{"formula": "amorphous Si16.5Y12.8B7.3O63.3", "xc": "r2SCAN+rVV10", "remark": "a learned potential made the glass; this method failed its lab check; its conductivities tend to be low", "600 K thermal conductivity by the Allen-Feldman (AF) method [W/(m·K)]": 0.839}
{"formula": "amorphous antimony-tellurium-selenium (57 at.% Sb, 28 at.% Te and 15 at.% Se)", "xc": "r2SCAN+rVV10", "remark": "a learned potential made the glass; this method failed its lab check; its conductivities tend to be low", "100 K thermal conductivity by the Allen-Feldman (AF) method [W/(m·K)]": 0.153, "150 K thermal conductivity by the Allen-Feldman (AF) method [W/(m·K)]": 0.159, "200 K thermal conductivity by the Allen-Feldman (AF) method [W/(m·K)]": 0.162, "250 K thermal conductivity by the Allen-Feldman (AF) method [W/(m·K)]": 0.163, "400 K thermal conductivity by the Allen-Feldman (AF) method [W/(m·K)]": 0.164, "500 K thermal conductivity by the Allen-Feldman (AF) method [W/(m·K)]": 0.165}
{"formula": "amorphous Si95B5 oxynitride with 5% N", "xc": "r2SCAN+rVV10", "remark": "a learned potential made the glass; the cells have voids; this method failed its lab check; its conductivities tend to be low", "600 K thermal conductivity by the Allen-Feldman (AF) method [W/(m·K)]": 1.15}
{"formula": "amorphous Si24.3Al10.9O64.9", "xc": "r2SCAN+rVV10", "remark": "a learned potential made the glass; the cells have voids; this method failed its lab check; its conductivities tend to be low", "600 K thermal conductivity by the Allen-Feldman (AF) method [W/(m·K)]": 1.12}
{"formula": "amorphous In0.63Sn0.23Si0.08W0.06O1.74", "xc": "r2SCAN+rVV10", "remark": "a learned potential made the glass; this method failed its lab check; its conductivities tend to be low", "600 K thermal conductivity by the Allen-Feldman (AF) method [W/(m·K)]": 0.795}
{"formula": "amorphous Al35.1Sc8.8O36.4N19.6", "xc": "r2SCAN+rVV10", "remark": "a learned potential made the glass; this method failed its lab check; its conductivities tend to be low", "600 K thermal conductivity by the Allen-Feldman (AF) method [W/(m·K)]": 1.75}
{"formula": "amorphous Zr18.7Ta12.5O68.8", "xc": "r2SCAN+rVV10", "remark": "a learned potential made the glass; this method failed its lab check; its conductivities tend to be low", "100 K thermal conductivity by the Allen-Feldman (AF) method [W/(m·K)]": 0.426, "150 K thermal conductivity by the Allen-Feldman (AF) method [W/(m·K)]": 0.601, "200 K thermal conductivity by the Allen-Feldman (AF) method [W/(m·K)]": 0.730, "250 K thermal conductivity by the Allen-Feldman (AF) method [W/(m·K)]": 0.823, "400 K thermal conductivity by the Allen-Feldman (AF) method [W/(m·K)]": 0.973, "500 K thermal conductivity by the Allen-Feldman (AF) method [W/(m·K)]": 1.02}
{"formula": "amorphous Al35.7Mg5.3O58.9", "xc": "r2SCAN+rVV10", "remark": "a learned potential made the glass; this method failed its lab check; its conductivities tend to be low", "100 K thermal conductivity by the Allen-Feldman (AF) method [W/(m·K)]": 0.580, "150 K thermal conductivity by the Allen-Feldman (AF) method [W/(m·K)]": 0.924, "200 K thermal conductivity by the Allen-Feldman (AF) method [W/(m·K)]": 1.19, "250 K thermal conductivity by the Allen-Feldman (AF) method [W/(m·K)]": 1.38, "400 K thermal conductivity by the Allen-Feldman (AF) method [W/(m·K)]": 1.70, "500 K thermal conductivity by the Allen-Feldman (AF) method [W/(m·K)]": 1.80}